Q: What does HSE06 on r²SCAN+rVV10 geometries give for Si/Sn co-doped orthorhombic Pbcn HfO2 with 3.12% Si and 3.12% Sn on the cation sites (no applied stress, one SQS realization with cell contents Hf30SiSnO64) (remark: not checked against measurements)?
A: The calculated Eg (counting any defect levels) is 6.04 eV.

Q: What does rev-vdW-DF2 give for the reaction AlH(Cp)* → Al(Cp)* + H* on Al-terminated D023-ZrAl3(110) (remark: this method missed its lab check)?
A: The forward activation barrier from the adsorbed reactant is 0.19 eV.

Q: What does PBEsol on r²SCAN+rVV10 geometries give for a (10-10) slab in vacuum with 6 cation layers cleaved from bulk wurtzite AlN (space group P6_3mc) (3×2 cell, bare, 1 La_Al per 92 Å² cell, dopants in the outermost cation layer) (remark: not checked against measurements)?
A: The solution energy (taking up rock-salt LaN and giving off wurtzite AlN) is -1.229 eV per La and the Δ(E_vac,near − E_vac,far) on doping (faces near to and far from the dopants) is -1.04 eV.

Q: What does r²SCAN+rVV10 give for an MFM capacitor at V = 0 (film: Pca21 Hf0.5Zr0.5O2 (001), both electrodes: Cr (110)) (MFM stack with abrupt interfaces, single-domain ordered-alloy FE of 8 cation layers, BCC chromium strained to the FE lattice, P counted from nonpolar cubic fluorite) (remark: the same calculation in HSE06 missed its lab check; the electrode is strained by up to 5.4%)?
A: The Schottky barrier for electrons ΦBn (P away from the contact) is 1.65 eV, the electron SBH at the interface on the head side of the polarization vector is 1.95 eV, the hole injection barrier at the electrode from which the polarization points away is 2.97 eV and the hole injection barrier at the electrode to which the polarization points is 2.67 eV.

Q: What does HISS give for Os on Ti's site in rutile TiO2 in P42/mnm (net spin 1 μB at charge -1 and 0 μB at charge -2) (remark: the spin is unsure; a lower electronic state was found; depends on the cell's size; the host also self-traps holes; such values missed their lab check)?
A: The vertical PL energy, valence band hole captured by the defect at q = -2 is 3.22 eV.

Task: estimate the r²SCAN on HSE06 geometries result for the C_B–O_N center in cubic boron nitride in F-43m (charge +1, spin 1/2, about C3v symmetry, nucleus: B with 4 N at 1.54 to 1.58 Å, 2.33 Å from the atom with the most spin, mean of 3 alike).
Answer: nuclear quadrupole coupling constant of ¹¹B 0.54 MHz and Voronoi atomic spin population ρ 0.025 electrons

Task: estimate the PBEsol on HSE06 geometries result for the Zn_Al–H_i center in w-aluminum nitride (charge +1, spin 1/2, about Cs symmetry, nucleus: Al with 4 N at 1.86 to 1.94 Å, 1.94 Å from the atom with the most spin).
Answer: ²⁷Al CQ 6.31 MHz and Voronoi atomic spin population ρ 0.002 electrons

Q: What does RPBE//rev-vdW-DF2 give for Ru(CH3C(CH)C(CH2)CH3)(CO)3 adsorbed on RuAl(110) terminated by both Al and Ru atoms (remark: the same calculation in rev-vdW-DF2 missed its lab check)?
A: The reaction energy to form it from solid ruthenium and gaseous CH4, H2O and H2 is 11.29 eV.

Q: What does r²SCAN give for interstitial F at the Al-terminated θ-CuAl2(001)/N-terminated WC-type TaN(0001) coincidence interface (one impurity atom per 1.08 nm², near-coincidence match of 3:15 surface cells, in-plane rotation 15°, misfit accommodated by straining TaN 0.1% and -3.7%) (remark: not checked against measurements; an idealized interface, with no sites tried inside the TaN; it's nearly two separate defects in one place)?
A: The interstitial segregation energy from bulk CuAl2 at the lowest-energy segregation site (negative if exothermic) is -0.95 eV.

Task: estimate the HSE result for W on Zn's site with added H near the interface of amorphous Al2O3 on amorphous InGaZn4O7 (6.9 Å into the amorphous InGaZn4O7 from interface 1) (remark: one site in one model; not checked against measurements).
Answer: hydrogen binding energy (positive when bound, relative to the free atom) for a charge-conserving reaction at q = +4 1.93 eV, Eb(H) at EF = EV of a-InGaZn4O7 (vs. free H atom, Eb > 0 means bound) 4.38 eV, binding energy of H relative to a free H atom (positive if bound), Fermi level at midgap of amorphous InGaZn4O7 3.15 eV and binding energy Eb referenced to an isolated H atom, positive for a bound state, for the Fermi level at the conduction band minimum of amorphous InGaZn4O7 1.93 eV

Task: estimate the LAK on r²SCAN geometries result for an O atom (bonded to 2 In and 1 Ga at 1.86 to 2.09 Å) in non-crystalline In-Ga oxide of metal composition In:Ga = 2:1 (defect-free quenched configuration #7) (remark: such values missed their lab check; a learned potential made the glass).
Answer: ¹⁷O quadrupole coupling C_Q (eQV_zz/h) 4.86 MHz

Task: estimate the r²SCAN result for an O atom (bonded to 2 In and 1 Ga; 3.33 Å from the defect) at an O vacancy with one H 2.8 Å away (charge -1; as H on metal; the missing O was bonded to 1 In, 1 Ga and 2 Zn; the metals nearest to the vacant site are Ga at 1.5 Å, In at 1.8 Å, Zn at 2.7 Å, Zn at 2.9 Å and Zn at 3.0 Å) in amorphous 3:1:2 indium-gallium-zinc oxide (remark: such values missed their lab check; a learned potential made the glass; it may ionize in a larger cell; metals trap two of the electrons, and in HSE06 such forms are almost never as stable as charge +1).
Answer: ¹⁷O quadrupole coupling C_Q (eQV_zz/h) 4.89 MHz and EFG tensor asymmetry 0.25

Q: What does r²SCAN give for the 24 In atoms in amorphous 2:3:1 indium-gallium-zinc oxide (defect-free quenched configuration #3) (remark: not checked against measurements; a learned potential made the glass)?
A: The initial-state ΔBE(In 1s), avg. of the 3 atoms bonded to 5 O vs. avg. of all In is 0.00 eV and the initial-state ΔBE(In 1s), avg. of the 19 atoms bonded to 6 O vs. avg. of all In is -0.02 eV.

Q: What does r²SCAN+rVV10 give for the reaction SiCl4(g) + H* → SiCl3* + HCl(g) (exchange with a surface group; the two bonds swap partners) at a surface Ge atom on H-covered Ge(001)-2×1 (2.56 nm² simulation cell) (remark: not checked against measurements)?
A: The net reaction energy including product desorption, from separated reactants to separated products is 0.29 eV.

Q: What does GGA-PBEsol give for the band of the antisymmetric C-H stretch of CH3 bonded to Si (6 modes per cell) at the reacting site before the step O-SiMe3* + AlMe3 → O-AlMe2* + SiMe4 (earlier: SiMe3(NMe2) binds at O-H and loses NMe2 as HNMe2) on α-cristobalite SiO2(101) with a single-silanol density of 4.9 nm⁻² (slab model with a cell area of 1.6 nm²) (remark: not checked against measurements; rough, from few k-points)?
A: The IIR per cell (in-plane, x + y) is 15 km/mol.

Task: estimate the transition-state theory on RPBE with PBEsol's prefactor result for the Co adatom on pseudomorphic 2 ML Ir/Rh(111) (remark: not checked against measurements; the added element's arrangement is assumed).
Answer: surface-diffusion hop rate per path, lowest-barrier direction, 25 °C 9.5e+08 s⁻¹, surface-diffusion hop rate per path, lowest-barrier direction, 100 °C 4.9e+09 s⁻¹, surface-diffusion hop rate per path, lowest-barrier direction, 250 °C 3.1e+10 s⁻¹ and surface-diffusion hop rate per path, lowest-barrier direction, 400 °C 8.8e+10 s⁻¹

Q: What does B3LYP-D4/C-PCM give for the aqueous cleavage of the Si-O bond of Si(CH3)(OH)2-OSi(OH)3 (a cluster model of a low-k organosilicate) by HF2⁻ (3 further explicit waters, etchant at 1 mol/L, associative path) (remark: this method missed its lab check)?
A: The free energy rise between the two structures that determine the ωB97M-V barrier (25 °C) is 59.5 kJ mol⁻¹.

Task: estimate the ωB97M-V/SMD//B3LYP-D4 result for water-induced Mo–N bond breaking at an oxidized molybdenum nitride surface under aqueous conditions (cluster model: MoO2(OH)-NHMoO2OH) (hydrolysis pathway, in pure water, 3 extra water molecules treated explicitly) (remark: this method missed its lab check; the metal has fewer neighbors than in many solids, so may react far more easily than its film; the metal may hold too few waters; ωB97M-V's barriers on metals are below measured ones; forms with a further bridge, which can be much lower, were left out).
Answer: Δ‡G at 25 °C (greatest increase from the reactants or any preceding local minimum) 23.7 kJ mol⁻¹ and common logarithm of the transition-state theory (TST) rate per bond per second in pure water at 25 °C 8.6

Task: estimate the ωB97M-V/SMD//B3LYP-D4 result for the first transition state in the aqueous oxidation of the Si-Si bond of Si(SiH3)2F-SiH3 (a cluster model of silicon) by H2SO5 (3 further explicit waters, etchant at 1 mol/L, its parts already together, multistep oxidation; at this point: Si-O forms and H transfer) (remark: the vibrations don't confirm a saddle).
Answer: Wiberg bond index (WBI) for the Si-Si bond to the departing group 0.92, IAO charge on the central Si atom 0.61 e, IAO atomic charge on the departing Si atom 0.36 e and Wiberg bond index (WBI) for the incipient Si–O bond 0.43

Q: What does rev-vdW-DF2 give for a S monomer on the bare WC(0001) surface with W termination (remark: not checked against measurements)?
A: The adatom adsorption energy E_ads (gas-phase atom as zero, negative if bound) is -6.730 eV.

Task: estimate the HSE06 on r²SCAN geometries result for an In atom (bonded to 6 O; 2.82 Å from the defect) at interstitial H (charge +1; as a hydroxyl; nearest metals In at 2.7 Å, In at 2.8 Å, Zn at 2.9 Å, Zn at 2.9 Å and Ga at 3.1 Å) in amorphous 1:1:2 indium-gallium-zinc oxide (remark: such values missed their lab check, which had only other elements; a learned potential made the glass).
Answer: ¹¹⁵In NMR quadrupolar coupling parameter C_Q 234 MHz

Q: What does r²SCAN+rVV10 give for Ta(NtBu)(NEt2)3 adsorbed on 4H-SiC(0001), with one H on each top Si atom (molecular adsorption, coverage 0.64 nm⁻²)?
A: The net Bader charge of the adsorbate is -0.02 e and the VL shift upon adsorption is -0.14 eV.

Q: What does ωB97X-D3(BJ) give for the InCl2I···HI precursor complex on the gas-phase protolysis pathway to InClI2 + HCl (spin singlet)?
A: The In-Cl internuclear distance for the bond broken in going from reactants to products is 2.32 Å, the indium-chlorine bond order from Mayer analysis for the bond that the reaction breaks is 0.97, the H-I internuclear distance for the bond broken in going from reactants to products is 1.61 Å, the hydrogen-iodine bond order from Mayer analysis for the bond that the reaction breaks is 0.96, the d(In–I) for the bond formed by the reaction is 2.96 Å and the Mayer bond order for the indium–iodine bond established in the course of the reaction is 0.37.

Task: estimate the HSE result for the Ge_Zn defect in tetragonal ordered Mg0.5Zn0.5Se in P-4m2 (ordered alloy).
Answer: most positive thermodynamically stable charge state 2 e and lowest charge state that is stable 0.00 e